the gas-phase ion-pair formation e⁻ + IrBr(CO) → IrBr⁻ + CO⁺ + e⁻ by ωB97M-V//ωB97X-D3(BJ) (remark: not checked against measurements; a ground state's spin is unsure) => thermochemical reaction threshold ΔE(0 K) 14.71 eV
neodymium-doped zinc blende AlN, 25 at.% on the cation sublattice, 0 GPa, Al₃₆Nd₁₂N₄₈ quasirandom supercell, single configuration by DFT-PBEsol (remark: not checked against measurements) => total energy relative to the wurtzite structure 98.8 meV per formula unit
GaN in the NaCl (B1) structure containing 4.17% yttrium on the metal sites, 0 GPa, Ga₄₆Y₂N₄₈ quasirandom supercell, single configuration by r2SCAN+rVV10 => crystal volume per cation-sublattice site 19.14 Å3
the reactant complex of the gas-phase ligand exchange Ir(EtCp)(chd) + AlH3 → IrH(chd) + AlH2(EtCp), singlet; chd: 1,3-cyclohexadiene by ωB97X-D3(BJ) => Al–C distance (bond formed in the reaction) 2.89 Å, Al–C Mayer BO (bond made in the reaction) 0.17